the reaction C2H6* → 2 CH3* on Ni(111); r2SCAN+rVV10//rev-vdW-DF2 (remark: the same calculation in rev-vdW-DF2 missed its lab check); energy barrier for the surface reaction from the adsorbed initial state: 2.25 eV; E_TS relative to the gas-phase reactant: 1.95 eV
reaction Al(acac)Cl* → AlCl* + acac* on Al-terminated RuAl(100), acac: acetylacetonate; r2SCAN+rVV10//rev-vdW-DF2 (remark: the same calculation in rev-vdW-DF2 missed its lab check); energy barrier for the surface reaction from the adsorbed initial state: 2.32 eV
reaction Ti(CH3CH(CH3)O)3N* → Ti(CH3CH(CH3)O)3* + N* on N/Ti-terminated TiN(100); rev-vdW-DF2 (remark: this method missed its lab check; the saddle has no imaginary mode on a rigid slab); energy barrier for the surface reaction from the adsorbed initial state: 2.35 eV
reaction Rh(C2H4)2(acac)* → Rh(CH3C(O)CHC(CH2)O)(C2H4)2* + H* on Rh(111), acac: acetylacetonate; optB88-vdW//rev-vdW-DF2 (remark: the same calculation in rev-vdW-DF2 missed its lab check; it probably has a faster way to split); energy barrier for the surface reaction from the adsorbed initial state: 0.54 eV; E_TS relative to the gas-phase reactant: -1.94 eV